DFT results

Crystal  Symmetry  Case  Theory  Electron affinity [eV]  measured
CdI2-type MgI$_2$  -  ultrathin sheet, 2L  r2SCAN+D3(BJ)  2.47  -
Ta$_2$O$_5$  Cmmm  (010) facet, 13.1 Å thick  HSE06@PBE  3.96  Ta2O5 (phase not stated): electron affinity 3.3 eV